Within DFT (r2SCAN), an O atom (bonded to 2 Ga and 1 Zn; 3.86 Å from the defect) at interstitial H (charge -1; as a hydroxyl; nearest metals Ga at 2.3 Å, Zn at 2.4 Å, Ga at 2.5 Å, Ga at 2.5 Å and Zn at 2.7 Å) in amorphous oxide of Ga and Zn in the atomic ratio 2:1 (remark: not checked against measurements; a learned potential made the glass; metals trap two of the electrons; includes a lasting rearrangement of the glass; without the cell's charged background, about 0.2 eV higher per unit of positive charge; with the core hole its sign may differ) is found to have an initial-state O 1s binding-energy shift (relative to its element's mean in the defect-free film) of 0.05 eV and an initial-state O 1s binding-energy shift (relative to the same atom without the defect) of 0.20 eV.

The etch step (*N)2ZrF2 + HF(g) → (*N)ZrF3 + *NH (HF breaking the Zr-N back bond; once the site has reacted with 1 HF; Zr in place of the reacting Si atom; the site also has a dative bond to *NH; the site also has a dative bond to *NH2) on (0001)-oriented β-Si$_{3}$N$_{4}$ covered by NH$_{2}$ and NH species at respective areal densities of 6.0 and 6.0 per nm² (1.50 nm² cell) was studied in RPBE//r²SCAN+rVV10 (remark: r2SCAN+rVV10 missed its lab check on barriers; a higher saddle may lie on the way; the saddle covers only a later part of the step; the saddle may be that of another motion), where its activation barrier (from the adsorbed state) equals 0.03 eV, its transition-state energy (relative to the separated reactants) equals -0.42 eV and its overall barrier (largest rise from any state to a later one) equals 0.05 eV.

An ordered monolayer of the carboxylic acid C12H22O2 (R-COOH → RCOO* + ½ H2, R = undec-10-enyl) on bare Au(111) (3.92 molecules per nm², 2 per cell) was studied in rev-vdW-DF2 (remark: without the herringbone reconstruction), where its number of gauche bonds in the tails equals 0 per cell, its mean number of bonds to the surface equals 2 per molecule and its mean bond length from the molecule's O to the surface's Au equals 2.24 Å.

Within LAK on r²SCAN geometries, an O atom (bonded to 1 In and 2 Ga; 3.05 Å from the defect) at an O vacancy holding one H (charge -1; as H on metal; the missing O was bonded to 1 In and 2 Ga; nearest metals Ga at 1.3 Å, Ga at 2.0 Å, In at 2.2 Å, Ga at 3.5 Å and Ga at 3.6 Å) in amorphous oxide of In and Ga in the atomic ratio 1:5 (remark: such values missed their lab check; a learned potential made the glass; metals trap two of the electrons, and in HSE06 such forms are almost never as stable as charge +1; the sign means little, as η is near 1) is found to have a quadrupole coupling C_Q of ¹⁷O of 4.92 MHz.

The reaction Si-O + H2 → Si-H + H-O of one molecule with one Si-O bond in La$_{2}$Si$_{2}$O$_{7}$ in non-crystalline form (lowest found in a search over such bonds) was studied in r²SCAN+rVV10 (remark: barely checked against measurements; a learned potential made the glass; probably about 0.2 eV too low, to judge by coupled cluster on molecules; the search is unsure in glasses with a metal; the attacked bond doesn't fully break), where its transition-state energy (relative to the free gas and the empty glass) equals 1.20 eV.

The vacancy–hydrogen complex (V$_{\mathrm{O}}$–H$_{\mathrm{i}}$) in A-La$_{2}$O$_{3}$ (charge +1, at a 6-fold site of O, D3d symmetry, local vibrational mode: the highest of 2) was studied in DFT (r2SCAN) (remark: the H fills the vacancy), where its isotope shift of the harmonic wavenumber (D in place of the defect's H) equals -209.6 cm-1 and its harmonic H/D wavenumber ratio (D in place of the defect's H) equals 1.362.

Within DFT (r2SCAN), interstitial H near the interface of nitrided SiO2 on Si0.75Ge0.25(110) strained to Si (5.1 Å into the amorphous SiO2 from interface 2, bonded to 1 O at charge +1, bonded to 1 Si at charge -1, Fermi level at the VBM of Si0.75Ge0.25, against H2 molecules) (remark: one site in one model; its depth differs with its charge; not checked against measurements) is found to have a formation energy (charge +1) of 1.15 eV and a formation energy (charge -1) of 1.52 eV.

A surface Ti atom (bonded to H and 5 N; level with the adsorbate-free surface's top heavy atom) beside the adsorbed product of the step NH3 → NH2* + H* (NH3 dissociates at a bond to H) on clean TiN(100) surface (coverage 0.86 per nm²) was studied in r²SCAN ΔSCF on r²SCAN+rVV10 geometries (remark: its lab check passed, but had no case like this; the program warned about the relaxation's electronic state; its calibration, in a metal, may not carry over; the product may have lower forms), where its core-level Ti 2p3/2 binding energy (from the Fermi level, calibrated to one measured line) equals 454.98 eV.

Within r²SCAN+rVV10, the reaction O-SiH2(NEt2)* + O3 → O-SiH2(NEtCHMe-OOOH)* (oxidant's insertion; following O-H* + SiH2(NEt2)2 → O-SiH2(NEt2)* + HNEt2; the grafted Si is bonded to one O of the surface) on hydroxylated α-cristobalite SiO$_{2}$(101) with 4.9 single silanols per nm² (1.63 nm² cell) (remark: not checked against measurements; other bonds change too) is found to have a reaction energy (from the separated reactants to the product) of -2.19 eV.

Within PBEsol + Landauer transport, the F-containing symmetric tilt CSL boundary Σ13 (431)[$\bar{1}$11] in fcc-Cu (substituting for Cu, 1.02 solute atoms per nm²) (remark: the same calculation in r2SCAN missed its lab check on pure metals' clean boundaries; may not be converged) is found to have a specific resistance added to the clean boundary's of 0.088 fΩ m², a specific resistance of 0.228 fΩ m², a mean electron reflection probability of 20.9 % and a Landauer conductance per area of 0.9158 ×10¹⁵ S/m².

the reaction Ni(CH2CHCH2)(Cp)* → Ni(cyclo[CCHCHCHCH])(CH2CHCH2)* + H* on Ni-terminated δ-Ni2Si(100) (axes b < a < c) precovered with 22.9 Ni per nm² (1.05 nm² cell) was studied in optB88-vdW//rev-vdW-DF2 (remark: the same calculation in rev-vdW-DF2 missed its lab check on clean surfaces' barriers; an adsorbate's ring lies on the surface, and has nearly left its metal; an adsorbed state may be short-lived; the program warned about an electronic state), where its activation barrier from the adsorbed reactant equals 0.77 eV.

Within HISS, a Si DB backed by three N atoms near the interface of Si$_{3}$N$_{4}$ with the polar faces of Al$_{0.25}$Ga$_{0.75}$N (5.1 Å into the amorphous Si3N4 from interface 2, the N face, (000-1), of Al0.25Ga0.75N against Si3N4, total charge 0, reaction: among the atoms of Si-H + NH3, a step that breaks Si-H, Si-H and N-H and forms Si-H, Si-H and H-N) (remark: one path at one site in one model; not checked against measurements) is found to have a reaction energy (final less initial state) of 0.00 eV.

Within optB88-vdW//rev-vdW-DF2, *CH$_{3}$C(CH$_{3}$)O → *CH$_{3}$C(CH$_{2}$)O + *H over W(110) (remark: not checked against measurements) is found to have a reaction energy (each species adsorbed separately) of -0.60 eV.

Within rev-vdW-DF2, MoO$_{2}$Cl$_{2}$ adsorbed at 4.0 N(CH$_{3}$)$_{2}$ nm⁻² precoverage on the Si-terminated tetragonal MoSi$_{2}$(112) surface (1.24 nm² cell) (remark: the surface itself rearranges; it may split as it lands) is found to have a longest Mo-O bond length within the adsorbate of 2.19 Å.

A substitutional magnesium impurity at the titanium site (Mg$_{\mathrm{Ti}}$) in rock-salt TiC was studied in RPBE (remark: not checked against measurements), where its relaxation volume equals 3.0 Å³, its slope of the formation energy with tensile biaxial strain in the (001) plane equals -67 meV/% and its slope of the formation energy with tensile strain under uniaxial stress along [100] equals -27 meV/%.

Within r²SCAN+rVV10, the band of the skeletal bend at C bonded to C and three F (mixed with the skeletal bend at C bonded to C and two O; the 3rd highest in wavenumber of 4 such; 3 modes per cell) at the reacting site after the step OH* + CF3COOH → O2CCF3* + H2O on hydroxylated m-HfO$_{2}$($\bar{1}$11) (2.3 terminal OH and 2.3 μ-OH per nm²) (1.3 nm² cell) (remark: the product may have lower forms) is found to have a share of the named motion in the band of 44 %.

the gas-phase reaction RuH$_{2}$(PF$_{3}$)$_{4}$ + HCl → RuHCl(PF$_{3}$)$_{4}$ + H$_{2}$ was studied in ωB97X-D3(BJ), where its Ru-Cl distance (new bond in the first product) equals 2.41 Å, its Ru-Cl Mayer bond order (new bond in the first product) equals 0.81, its Hirshfeld charge on the Ru in the first product equals 0.01 e, its H-H distance (new bond in the second product) equals 0.76 Å and its H-H Mayer bond order (new bond in the second product) equals 1.00.

Within HSE06 on r²SCAN geometries, an O atom (bonded to 1 In and 2 Ga; 3.49 Å from the defect) (the lower in coupling of 2 such) at interstitial H (charge -1; as a hydroxyl; nearest metals Ga at 2.3 Å, Ga at 2.5 Å, Ga at 2.5 Å, Ga at 2.9 Å and In at 3.3 Å) in a-InGaZnO (In:Ga:Zn = 1:4:1) (remark: such values missed their lab check; a learned potential made the glass; metals trap two of the electrons, and in HSE06 such forms are almost never as stable as charge +1; includes a lasting rearrangement of the glass) is found to have a quadrupole coupling C_Q of ¹⁷O of 4.77 MHz.

Atomic hydrogen adsorbed on the (111) surface of Al (space group No. 225) (unreconstructed, with the B step (close-packed, with a triangular microfacet), on the vicinal (332) surface with terraces 13.1 Å wide, one H per 8.5 Å of step, with H at the step, bonded to 1 Al of the step's edge) was studied in DFT-PBEsol (remark: converged only to about 0.04 eV), where its change in the work function from the clean surface's equals 0.16 eV.

An S atom (bonded to H and C, and to Zr of the surface; donating an H bond to O) of intact adsorbed BuSH on hydroxylated monoclinic ZrO2(-111), with 4.5 bridging OH per nm² (coverage 0.75 per nm²) was studied in HSE06 ΔSCF on r²SCAN+rVV10 geometries (remark: its lab check passed, but had no case like this; at best metastable, as a reacted form is lower; a bond of the surface opens), where its core-level S 2p3/2 binding energy (from the vacuum level of the adsorbate-free surface, calibrated to one measured line) equals 167.63 eV.

Within r²SCAN with half a core hole, an O atom (neighbours In at 2.08 Å (which has 6 O), In at 2.11 Å (6 O), In at 2.16 Å (5 O)) in amorphous In-Zn oxide (In:Zn = 1:1) (defect-free, quenched sample 7, 1 eV broadening, energy scale calibrated to ZnO's measured peak) (remark: such values missed their lab check; a learned potential made the glass) is found to have a peak energy of the O K-edge absorption (5th of 5 peaks) of 544.7 eV.

Within hybrid DFT (HSE06), a substitutional palladium impurity at the titanium site (Pd$_{\mathrm{Ti}}$) in rutile TiO$_{2}$ (space group No. 136) (charge -1, spin 1/2, about D2h symmetry, nucleus: Pd with 6 O at 2.02 to 2.11 Å, part of the defect and with the most spin) is found to have a net spin on the atom (in its Voronoi cell) of 0.635 electrons, a net s spin on the atom (in its PAW sphere) of 0.001 electrons, a net p spin on the atom (in its PAW sphere) of -0.002 electrons and a net d spin on the atom (in its PAW sphere) of 0.636 electrons.

a substrate-free HfO$_{2}$ film 6 cation layers thick, cut parallel to the ($\bar{1}$11) plane of the monoclinic P21/c crystal (with 2 H2O taken up on each face, doped with 1 Al for Hf and 1 interstitial H per 44 Å² cell, dopants in the outermost cation layer) was studied in one-shot HSE06 on r²SCAN+rVV10 orbitals and geometries (remark: not checked against measurements; sensitive to the arrangement of H; the k-mesh can miss a band edge), where its ionisation energy (face near the dopants) equals 6.84 eV, its ionisation energy (far face) equals 7.02 eV, its electron affinity (face near the dopants) equals 1.26 eV, its electron affinity (far face) equals 1.44 eV and its theoretical band gap (counting any surface states) equals 5.6 eV.

the reaction Ru(cymene)(chd)* → Ru(cymene)* + chd* on Ru(10-15) precovered with 5.9 NH per nm² (1.69 nm² cell, chd: 1,3-cyclohexadiene, cymene: p-cymene) was studied in harmonic transition-state theory on RPBE//rev-vdW-DF2 (remark: the layer rearranges into a higher form than its reference, and a lower one may exist; an adsorbate's ring lies on the surface, and has nearly left its metal; an adsorbed state may be short-lived; the search may have missed a lower arrangement of the layer; may be too fast, as any rise to the separated fragments isn't counted; the reactant is unbound in this method, so this means little), where its log10 of the forward rate constant in s⁻¹ (200 °C) equals 13.0, its log10 of the forward rate constant in s⁻¹ (300 °C) equals 13.1 and its log10 of the forward rate constant in s⁻¹ (400 °C) equals 13.1.

Within HSE06 on r²SCAN geometries, an O atom (bonded to 4 Zn at 2.01 to 2.11 Å) in amorphous oxide of In and Zn in the atomic ratio 1:5 (defect-free, quenched sample 6) (remark: such values missed their lab check; a learned potential made the glass) is found to have a quadrupole coupling C_Q of ¹⁷O of 2.85 MHz.

The reaction Ga* + 3 F* + 2 SiI4(g) → GaFI2(g) + 2 SiFI3(g) at the added Ga atom (originally bonded to 6 F) on GaF$_{3}$ (01$\bar{1}$2) with one GaF$_{3}$ unit added (2.01 nm² cell) was studied in ωB97M-V//r²SCAN+rVV10 (remark: r2SCAN+rVV10 missed its lab check on which materials etch), where its overall reaction energy per atom removed equals 0.45 eV.

An iron interstitial defect (Fe$_{\mathrm{i}}$) in B3 AlAs (neutral, 2 unpaired electrons) was studied in HSE06 (partly with r²SCAN force constants) + T-matrix (remark: not checked against measurements; leaves out scattering by the defect's spin or reorientation), where its lowest resonant phonon-scattering frequency (sharp or broad, from the scattering phase shifts) equals 4.2 THz.

Within DFT (r2SCAN), an In atom (bonded to 6 O at 2.12 to 2.34 Å) in am-In$_{2}$O$_{3}$ (defect-free, quenched sample 7) (remark: such values missed their lab check, which had only other elements; a learned potential made the glass) is found to have a quadrupole coupling C_Q of ¹¹⁵In of 151 MHz and a field-gradient asymmetry η of 0.27.

Within rev-vdW-DF2, dissociation of adsorbed Ir(acac)(CO)$_{2}$ into adsorbed Ir(acac)(CO) and CO on Ir(111) holding 7.4 O adatoms per nm² (1.61 nm² cell, acac: acetylacetonate) (remark: this method missed its lab check on clean surfaces' barriers) is found to have an activation barrier from the adsorbed reactant of 0.56 eV.

Within RPBE ΔSCF on r²SCAN+rVV10 geometries, an N atom (in C4H10NSi; bonded to 2 C and Si) of reacted SiH3(NEt2) (split into C4H10NSi (on Rh) and 3 × H (on Rh)) on clean Rh(111) (coverage 1.01 per nm²) (remark: its lab check passed, but had no case like this; other products may be lower) is found to have a core-level N 1s binding energy (from the Fermi level, calibrated to one measured line) of 398.11 eV.

Within RPBE on r²SCAN geometries, interstitial Pt in amorphous Ru$_{46}$W$_{28}$N$_{26}$ (relaxed from the largest voids, mean over sites) (remark: the same calculation in r2SCAN missed its lab check; a learned potential made the glass; single hops understate the barrier to diffusion) is found to have a barrier of the easiest single hop of 1.09 eV.

Within r²SCAN ΔSCF on r²SCAN+rVV10 geometries, a W atom (bonded to 6 F, and to F of the surface) of intact adsorbed WF6 on (0001) surface of AlN with three fluorine atoms for every four outermost aluminum atoms (coverage 1.00 per nm²) (remark: not checked against measurements; the slab has an unscreened polarization field; a bond of the surface opens; less sure for a transition metal in a compound) is found to have an initial-state part of the W 4f7/2 shift (relative to W bonded to 6 F in gaseous WF6) of 1.40 eV.